DFT results

Within r²SCAN+rVV10, LaZn3As3 (Pnma) is found to have a net magnetization of 0.0 Bohr magnetons per atom. Within r2SCAN, Ca2LaPt2 (R-3) is found to have a net magnetization of 0.0 Bohr magnetons per atom. Ca₃Ag₄Al₇ (Immm, No. 71) was studied in r2SCAN, where its net magnetization equals 0.0 Bohr magnetons per atom. Within r2SCAN, CsMo6Te7 (R-3) is found to have a net magnetization of 0.0 Bohr magnetons per atom. Within r²SCAN+rVV10, Heusler Co₂NbAl (Fm3̄m, No. 225) is found to have a net magnetization of 0.5 Bohr magnetons per atom. Experiment gives Co2NbAl (Fm-3m) a saturation moment per atom of 0.338 μB (L2_1). Pm2RhSi3 (P6/mmm) was studied in r2SCAN (remark: 4f moments left out), where its net magnetization equals 0.0 Bohr magnetons per atom. Within r2SCAN, Cd4MnS5 (R3m) is found to have a net magnetization of 0.0 Bohr magnetons per atom. Within r²SCAN+rVV10, Cs₂Na₂B₁₀O₁₇ (C2/c, No. 15) is found to have a net magnetization of 0.0 Bohr magnetons per atom. Within r2SCAN, HfTe (P-6m2) is found to have a net magnetization of 0.0 Bohr magnetons per atom. Within r2SCAN, KMgBi (P4/nmm, No. 129) is found to have a net magnetization of 0.0 Bohr magnetons per atom. Mn₂AlCr₃Se₈ (R3̄m, No. 166) was studied in r²SCAN+rVV10, where its net magnetization equals 1.4 Bohr magnetons per atom. ScVO3 (R-3) was studied in r²SCAN+U (remark: the magnetic order is undecided), where its net magnetization equals 0.4 Bohr magnetons per atom.